{"formula": "BeS", "sg": "R3m, no. 160", "xc": "r²SCAN", "mean longitudinal polar phonon [meV]": 83}
{"formula": "S3Sc2", "sg": "Fddd, no. 70", "case": "conduction-band electrons", "xc": "r2SCAN with spin–orbit coupling", "Seebeck coefficient at 900 K (doping 1e+18 per cm³) [μV/K]": -667, "Seebeck coefficient at 900 K (doping 1e+19 per cm³) [μV/K]": -471, "Seebeck coefficient at 900 K (doping 1e+20 per cm³) [μV/K]": -275, "Seebeck coefficient at 900 K (doping 1e+21 per cm³) [μV/K]": -102}
{"formula": "CClLaN2", "sg": "P2_1/m, no. 11", "case": "at 600 K", "xc": "r²SCAN", "median free path (heat carriers) [nm]": 8.1, "median speed (heat carriers) [km/s]": 2.7, "median lifetime (heat carriers) [ps]": 2.9}
{"formula": "BaS3", "sg": "P21212", "case": "holes", "xc": "r2SCAN with spin–orbit coupling", "remark": "The undoped crystal's own electrons and holes change the coefficient by 10 μV/K or more up to 10¹⁸ per cm³ at 900 K, and the second set's often at heavier doping and lower temperature too. Those values hang on the gap, and on giving electrons and holes the same relaxation time. r2SCAN usually makes a gap too narrow. HSE06 gives these bands a gap of 1.98 eV", "Seebeck coefficient at 900 K (doping 1e+18 per cm³) [μV/K]": 678, "Seebeck coefficient at 900 K (doping 1e+19 per cm³) [μV/K]": 571, "Seebeck coefficient at 900 K (doping 1e+20 per cm³) [μV/K]": 374, "Seebeck coefficient at 900 K (doping 1e+21 per cm³) [μV/K]": 175}